According to DFT (LDA), the (11-20) surface of Ga2Al2As3Sb (space group R3m) (10.4 Å film) (remark: doubtful: it includes the strain energy of another functional's geometry) has a specific surface energy of 0.74 J m-2.
At the DFT-PBE level, the (11-20) face of In<sub>2</sub>AlPAs<sub>2</sub> (space group P3m1) (film 6.3 angstroms in thickness) shows a specific surface energy of 0.59 J m-2.
According to DFT-PBEsol, the (11-20) surface of TaWN2 (space group P3m1) (4.5 Å film) (remark: doubtful: it includes the strain energy of another functional's geometry) has a specific surface energy of 1.64 J m-2.
At the DFT-PBEsol level, the (11-20) surface of CdZnTe2 (space group P3m1) (4.4 Å film) shows a specific surface energy of 0.23 J m-2.
According to DFT-PBE, the (100) surface of ZnSiO3 (space group C2/m) (19.9 Å film) has a specific surface energy of 1.44 J m-2.
At the DFT (LDA) level, the (110) face of niobium (Nb) (space group Im-3m) (film 14.0 angstroms in thickness) (remark: doubtful: it includes the strain energy of another functional's geometry) shows a specific surface energy of 2.39 J m-2. Measurements on Nb (Im-3m) find a mean surface energy of 2.1 J/m² (high temperature, printed temperature unit doubtful).
At the DFT-PBE level, the (110) face of zinc-blende boron phosphide (space group F-43m) (film 8.0 angstroms in thickness) shows a specific surface energy of 1.97 J m-2.
At the rigid-ion Morse (force field) level, the (110) face of nickel oxide (NiO) (space group Fm-3m) (film 7.3 angstroms in thickness) (remark: not the ground state) shows a specific surface energy of 2.07 J m-2.
According to DFT-PBE, the (0001) face of silver (Ag) (space group R-3m) (film 14.2 angstroms in thickness) (remark: doubtful: it includes the strain energy of another functional's geometry) has a specific surface energy of 0.74 J m-2. As measured, Ag (Fm-3m) has a mean surface energy of 1.1 J/m² (solid-vapour, at the melting point).
According to DFT-PBEsol, the (100) face of ordered SnS<sub>0.5</sub>Se<sub>0.5</sub> (space group Pmn2<sub>1</sub>) (film 6.2 angstroms in thickness) (remark: doubtful: it includes the strain energy of another functional's geometry) has a specific surface energy of 0.46 J m-2.
According to DFT (LDA), the (0001) surface of Li3Ga2 (space group R-3m) (13.8 Å film) (remark: doubtful: it includes the strain energy of another functional's geometry) has a specific surface energy of 2.09 J m-2.
At the PET-OMat-S (machine-learned potential) level, the (110) face of MoRuSi (space group F-43m) (film 4.1 angstroms in thickness) shows a specific surface energy of 2.19 J m-2.
At the DFT (LDA) level, the (100) face of B27 titanium monosilicide (film 6.5 angstroms in thickness) (remark: doubtful: it includes the strain energy of another functional's geometry) shows a specific surface energy of 2.58 J m-2.
According to DFT (LDA), the (001) face of AgAl<sub>5</sub> (space group P2/m) (film 13.9 angstroms in thickness) has a specific surface energy of 0.98 J m-2.
According to PET-OMAD-S (machine-learned potential), the (11-20) surface of Nb3VC2 (space group P3m1) (6.2 Å film) has a specific surface energy of 3.10 J m-2.
At the MACE-MPA-0 (machine-learned potential) level, the (010) face of HfZr<sub>2</sub>N<sub>3</sub> (space group Pmmn) (film 4.6 angstroms in thickness) shows a specific surface energy of 1.35 J m-2.
At the PET-OMAD-S (machine-learned potential) level, the (010) surface of Pb2STe (space group C2/m) (4.4 Å film) shows a specific surface energy of 0.23 J m-2.
According to AM05, the (110) face of Fe<sub>2</sub>CoNi (space group P4/mmm) (film 4.1 angstroms in thickness) (remark: doubtful: it includes the strain energy of another functional's geometry) has a specific surface energy of 2.60 J m-2.
According to r2SCAN+D3(BJ)+SOC, the (11-20) surface of Sn5C4Ge (space group R3m) (7.5 Å film) (remark: doubtful: it includes the strain energy of another functional's geometry) has a specific surface energy of 1.32 J m-2.
According to DFT-PBE, the (100) face of Y<sub>2</sub>AlSnGe<sub>2</sub> (space group C2/m) (film 15.6 angstroms in thickness) has a specific surface energy of 1.05 J m-2.
According to DFT (LDA), the (100) face of lutetium nickel borocarbide (LuNi<sub>2</sub>B<sub>2</sub>C) (space group I4/mmm) (film 5.1 angstroms in thickness) has a specific surface energy of 2.75 J m-2.
According to DFT-PBEsol, the (001) face of WGe (space group P2<sub>1</sub>3) (film 7.5 angstroms in thickness) (remark: doubtful: it includes the strain energy of another functional's geometry) has a specific surface energy of 1.97 J m-2.
According to PET-OMat-S (machine-learned potential), the (010) surface of AuAlC2N4 (space group C2/m) (4.8 Å film) has a specific surface energy of 0.21 J m-2.
At the PET-OMat-S (machine-learned potential) level, the (11-20) surface of SnGeSSe (space group R3m) (8.0 Å film) shows a specific surface energy of 0.16 J m-2.
According to DFT-PBEsol, the (11-20) surface of CaSiGe (space group R3m) (11.7 Å film) has a specific surface energy of 0.96 J m-2.
According to revPBE+D3, the (11-20) face of ordered Ga<sub>0.5</sub>Al<sub>0.5</sub>P (space group P3m1) (film 7.8 angstroms in thickness) (remark: doubtful: it includes the strain energy of another functional's geometry) has a specific surface energy of 0.95 J m-2.
At the DFT-PBEsol level, the (100) surface of Ga2NP (space group Pmn21) (7.0 Å film) shows a specific surface energy of 0.59 J m-2.
At the SCAN level, the (001) face of rutile-type calcium bromide (film 4.4 angstroms in thickness) (remark: doubtful: it includes the strain energy of another functional's geometry) shows a specific surface energy of 0.26 J m-2.
According to AM05, the (100) face of Ta<sub>2</sub>WMo<sub>2</sub> (space group C2/m) (film 19.4 angstroms in thickness) (remark: doubtful: it includes the strain energy of another functional's geometry) has a specific surface energy of 3.39 J m-2.
At the PET-MAD-S 1.6 (machine-learned potential) level, the (100) face of ordered Hg<sub>0.5</sub>Zn<sub>0.5</sub>F<sub>2</sub> (space group Cmmm) (film 10.5 angstroms in thickness) shows a specific surface energy of 0.41 J m-2.
At the DFT-PBEsol level, the (110) face of Fe<sub>2</sub>PtNi (space group Pmmm) (film 4.2 angstroms in thickness) shows a specific surface energy of 2.19 J m-2.
At the DFT-PBEsol level, the (110) face of zircon-type thorium silicate (film 12.6 angstroms in thickness) shows a specific surface energy of 1.16 J m-2.